DFT results

A P dopant on a F site (P_F) in rutile magnesium fluoride (P4_2/mnm) was studied in DFT-HSE06, where its shortest P–Mg bond length, q = -2 equals 2.30 Å and its displacement of P from the lattice site in charge state -2 equals 1.13 Å.